Computed values

Formula	System	Theory	r(Cl-Si) at the TS, bond formed [Å]	r(S-F) at the TS, bond formed [Å]	Interatomic S-Cl distance in the activated complex (bond cleaved by the reaction) [Å]	Interatomic F-Si distance in the activated complex (bond cleaved by the reaction) [Å]	Lower bound on the imaginary-mode wavenumber of the transition state [cm⁻¹]
α-cristobalite SiO2(101) at a surface fluorine density of 4.9 nm⁻²	ligand transfer F* + SOCl2 → Cl* + SOFCl, which hands Cl to a top Si atom (originally bonded to 3 O and 1 F), 1.63 nm² cell	r2SCAN+rVV10	2.14	2.18	2.95	1.85	238